Calculated properties

We ran PBEsol on a (100)-oriented Ta$_{3}$WMo$_{2}$ surface in Cmmm (6.9 Å thick film) (remark: doubtful) and found that its density of states within about 0.2 eV of the Fermi level is 1.125 states/eV per atom.

We ran vdW-DF-cx on a (010)-oriented Ba$_{2}$CoN$_{2}$ surface in C2/m (8.4 Å thick film) and found that its density of states within about 0.2 eV of the Fermi level is 0.630 states/eV per atom, its spin polarisation near the Fermi level is -21.87 % and its largest spin moment on one atom is 0.833 μB.

When a (100)-oriented LaPtGa$_{2}$Al surface in Imm2 (4.3 Å thick film) is calculated with HSE06, the density of states within about 0.2 eV of the Fermi level is 0.744 states/eV per atom.

When MgScNi in P4/mmm is calculated with r2SCAN, the density of states within about 0.2 eV of the Fermi level is 0.646 states/eV per atom.

When a (110)-oriented Sc$_{4}$Ru$_{3}$Si surface in P4/mmm (9.1 Å thick film) is calculated with r2SCAN+SOC, the density of states within about 0.2 eV of the Fermi level is 0.754 states/eV per atom.

We ran PBEsol on TaSi in P2$_{1}$3 and found that its density of states within about 0.2 eV of the Fermi level is 0.330 states/eV per atom.

When Ca2Ag3In2 in C2/m is calculated with PBEsol, the density of states within about 0.2 eV of the Fermi level is 0.519 states/eV per atom.

When the (010) surface of Mn2PAs in Pmn21 (10.6 Å film) is calculated with r2SCAN, the density of states within about 0.2 eV of the Fermi level is 0.460 states/eV per atom, the spin polarisation near the Fermi level is -24.83 % and the largest spin moment on one atom is 3.126 μB.